At the PBEsol level, Zn2SiO4 in #121 shows a computed smallest direct gap of 3.180 eV. Measurements on Zn2SiO4 (willemite, R-3) find a band gap of 5.4 eV.